As2 Br2 S1 Se1 in Pm, #6 by TPSS (remark: doubtful: it includes the strain energy of another functional's geometry) → mixing enthalpy with respect to P21/m AsSBr and P21/m AsSeBr 2.389 meV/atom